HSE06 with r2SCAN's spin-orbit shift run on 1L-Mo0.5W0.5Te2/1L-MoSTe finished: theoretical lower sheet's gap = 1.490 eV, theoretical upper sheet's gap = 1.286 eV
r2SCAN+rVV10 run on film of hexagonal MoP(10-10) on tetragonal Ba2HfS4(001) (remark: this method failed a lab check: work of separation) finished: work of separation = 0.79 J/m²